Cl substituting for Si at the (131) twin boundary in C54 TiSi2, substituting on the most compressed Si site, one solute atom per 0.73 nm², with a the shortest axis and c the longest
functional: r²SCAN
remark: not checked against measurements
solute binding energy relative to a substitutional site in bulk TiSi2, negative if bound: 0.08 eV

Cl substituting for Ti at the metastable form of the coincidence interface of C54 TiSi2(001) with N-terminated TiN(111), one solute atom per 1.38 nm², matched at 7:19 surface cells, rotated by 4.2°, TiN strained by -3.1% and -3.6%, with a the shortest axis and c the longest
functional: r²SCAN
remark: not checked against measurements; an idealized interface, with no sites tried inside the TiN; the clean interface may be only metastable; the solute relaxes over 1 Å off that site
ΔE_seg for the lowest-energy segregation site, bulk TiSi2 substitutional reference (negative = attractive): -2.64 eV

B substituting for Si at the coincidence interface of C54 TiSi2(001) with two sheets of graphene, substituting for Si 4.6 Å from the interface plane, one solute atom per 0.59 nm², matched at 1:4 surface cells, rotated by 0.1°, graphene strained by -2.8% and -3.4%, with a the shortest axis and c the longest
functional: r²SCAN+rVV10
remark: not checked against measurements; an idealized interface, with no sites tried inside the graphene; the solute relaxes over 1 Å off that site
solute binding energy relative to a substitutional site in bulk TiSi2, negative if bound: -0.93 eV

Ti substituting for Si at the coincidence interface of C54 TiSi2(001) with Ta-terminated WC-type TaN(0001), substituting on the most compressed Si site, one antisite atom per 1.38 nm², matched at 7:19 surface cells, rotated by 4.2°, TaN strained by -1.2% and -1.8%, with a the shortest axis and c the longest
functional: r²SCAN
remark: not checked against measurements; an idealized interface, with no sites tried inside the TaN; the host has moments that may be an artifact
solute binding energy relative to a substitutional site in bulk TiSi2, negative if bound: -0.01 eV